With HSE06 hybrid DFT, we obtain for CaAc2O4 (I4/mmm) a volume of 16.9 A^3/atom.